Formula & Space group & measured & Functional & Result \\
\hline
hexagonal Co1 Pd3 & P63/mmc & Co1 Pd3 (phase not stated): ordered moment = 1.92 μB (for Co, neutron diffraction) & LDA & density of states N(E) averaged over approximately E_F ± 0.2 eV 1.526 states/eV per atom; spin polarization around the Fermi energy -71.50 %; maximum local spin moment 2.032 μB \\
hexagonal Hf1 Ni7 & P-6m2 & - & PBEsol & total magnetic moment per atom 0.1 Bohr magnetons per atom \\
monoclinic Nb3 W2 & C2/m & - & HSE06 & theoretical band gap E_g 0.0 eV \\
cubic Mo1 Nb1 & Pm-3m & - & r2SCAN & density of states N(E) averaged over approximately E_F ± 0.2 eV 0.552 states/eV per atom; average band velocity magnitude at E_F 8.773 10⁵ m/s; Hill shear modulus 78.28 GPa; polycrystalline Young's modulus (Hill) 210.4 GPa; C11 393.1 GPa; C12 140.1 GPa \\